Task: estimate the HSE06 + spin-orbit coupling result for Si0.78125Ge0.21875/Si0.5Ge0.5 on Si0.5Ge0.5(001).
Answer: conduction band offset of Si0.5Ge0.5 with respect to Si0.78125Ge0.21875 0.259 eV, valence band offset of Si0.78125Ge0.21875 with respect to Si0.5Ge0.5 -0.161 eV, theoretical Eg(Si0.78125Ge0.21875) 0.870 eV and theoretical Eg(Si0.5Ge0.5) 0.968 eV

Task: estimate the r²SCAN+rVV10 result for P-6m2 WC(10-10) on P21/c ZrO2(110).
Answer: closest atomic contact across the interface 1.43 Å and interface dipole potential 1.59 eV

Task: estimate the r²SCAN+rVV10 with HSE06 band edges result for the Li2Se(110)/cubic CdS(110) interface.
Answer: valence band offset of Li2Se with respect to CdS 0.223 eV and conduction band offset of Li2Se with respect to CdS 1.79 eV

Q: What does r²SCAN+rVV10 give for a film of CsBr(110) on ZrSiO4(100)?
A: The ideal work of separation (W_sep) is 0.647 J/m^2, the closest atomic contact across the interface is 2.73 Å and the interface dipole potential is -1.79 eV.

Q: What does r²SCAN+rVV10 give for the TiC(100)/WSSe monolayer (Se side down) junction?
A: The unrelaxed work of adhesion is 0.424 J/m^2, the interfacial spacing is 3.28 Å, the work function Φ of the contact is 4.68 eV and the sheet-induced vacuum level shift is 0.527 eV.

Q: What does r²SCAN+rVV10 give for Pnma GdAlO3(001) on P-3m1 SrMg2N2(10-11)?
A: The ideal work of separation (W_sep) is 0.947 J/m^2, the closest atomic contact across the interface is 1.97 Å and the interface dipole potential is 1.11 eV.

Task: estimate the r²SCAN+rVV10 with HSE06 band edges result for the Ta3N5(001)/MoO3(100) interface.
Answer: valence band offset of Ta3N5 with respect to MoO3 2.57 eV and conduction band offset of Ta3N5 with respect to MoO3 1.61 eV

Q: What does r²SCAN+rVV10 give for a film of LaPb3(100) on Li3Sb(110)?
A: The closest atomic contact across the interface is 2.91 Å and the interface dipole potential is -0.324 eV.

Q: What does HSE06 + spin-orbit coupling give for In0.1875Ga0.8125As/Al0.1875Ga0.8125As on GaAs(001)?
A: The conduction band offset of Al0.1875Ga0.8125As with respect to In0.1875Ga0.8125As is 0.314 eV, the valence band offset of In0.1875Ga0.8125As with respect to Al0.1875Ga0.8125As is 0.186 eV, the theoretical Eg(In0.1875Ga0.8125As) is 1.03 eV and the theoretical Eg(Al0.1875Ga0.8125As) is 1.53 eV.

Task: estimate the r2SCAN result for tetragonal Ba2Mn3Sb2O2 in I4/mmm.
Answer: lattice mismatch strain on Fe(001) (best symmetry-preserving match) 6.7 %, minimum matching area on Fe(001) within 2% lattice mismatch 74 Å², lattice mismatch strain with Fe(001) for the best simple match that retains symmetry 6.7 % and in-plane strain for the best simple epitaxial match to the iron (001) substrate 6.7 %

Task: estimate the r²SCAN+rVV10 result for a film of Pd3P2S8(0001) on hexagonal BN(0001).
Answer: ideal work of separation (W_sep) 0.133 J/m^2, closest atomic contact across the interface 3.14 Å and interface dipole potential 0.0828 eV

Task: estimate the r²SCAN+rVV10 result for the HfS2/MoTe2 vdW heterojunction.
Answer: binding energy per unit area 15.7 meV/Å², interlayer spacing 3.59 Å and interface dipole energy 0.157 eV

Task: estimate the r²SCAN+rVV10 with HSE06 band edges result for Fm-3m LiCl(100) on Fm-3m Li2Te(110).
Answer: valence band offset of LiCl with respect to Li2Te -2.83 eV and conduction band offset of LiCl with respect to Li2Te 2.14 eV

Task: estimate the HSE06 + spin-orbit coupling result for the Ge–Ge0.875Sn0.125 heterointerface, coherently strained to (001)-oriented Ge0.875Sn0.125.
Answer: conduction band offset of Ge0.875Sn0.125 with respect to Ge -0.115 eV, valence band offset of Ge with respect to Ge0.875Sn0.125 -0.0425 eV, theoretical Eg(Ge) 0.401 eV and theoretical Eg(Ge0.875Sn0.125) 0.244 eV

Q: What does r²SCAN+rVV10 with HSE06 band edges give for the cubic CsPbBr3(100)/GaAs(100) interface, lattice match 2?
A: The valence band offset of CsPbBr3 with respect to GaAs is -0.345 eV and the conduction band offset of CsPbBr3 with respect to GaAs is -0.629 eV.

Task: estimate the r2SCAN result for cubic Tl3W4O12 in Im-3m.
Answer: V/N 13 Å3/atom